r²SCAN run on ordered TaSi0.5Ge0.5 in Pmm2, #25 finished: density of states within about 0.4 eV of the Fermi level = 0.351 states/eV per atom
r²SCAN run on (110) BiFeO4 surface in I41md, #109, 4.8 Å film finished: magnetic moment = 0.50 μB/atom
r²SCAN run on Co2Ag2Cu, (001) film, about 11 Å thick (on the ordered crystal's own axes), with Ni for the outermost Ag finished: magnetic moment = 0.89 μB/atom
r²SCAN+SOC run on (010) CaPtSi surface in Pnma, #62, 8.7 Å film finished: theoretical band gap = 0.00 eV
HSE12s run on Au2InSb in R-3m, #166 finished: theoretical band gap = 0.00 eV
LDA run on NaPoSe2 in I41/amd, (101) surface, 5.3 Å film (remark: doubtful) finished: work function = 4.50 eV
PBEsol+U run on Cu2SiSe3 in Cc, (010) surface, 17.4 Å film finished: electron affinity = 4.74 eV
r²SCAN run on Pt9ScSn2 in P4/mmm, #123, V(Pt)^{0} (site 3 of 4), 24-atom cell finished: mean outward shift of the defect site's first shell of neighbours = -0.026 Å, largest shift of a host atom = 0.054 Å
vdW-DF3-opt1 run on (010) CdClO2Sb surface in P21/m, #11, 12.0 Å film finished: ionization potential = 6.19 eV
HSEsol run on Li3NbO4 (lithium orthoniobate) in I-43m, #217, Hf(Nb), 1 in 4 finished: theoretical widest gap near the Fermi level = 4.974 eV, theoretical gap between filled and empty levels = 0.000 eV, net spin moment of the cell = 1 μB, largest spin moment on one atom = 0.232 μB
GAM run on (110) Co2Fe3Ni3 surface in P4mm, #99, 3.4 Å film (remark: doubtful: it includes the strain energy of another functional's geometry) finished: surface energy = 2.27 J/m2
PET-OMat-S (machine-learned potential) run on ordered CoNiGe0.5Si1.5 in Fmm2, #42 (remark: doubtful: it relaxed to a cell whose proportions differ from the given one's by over 8%) finished: formation energy = -0.35 eV/atom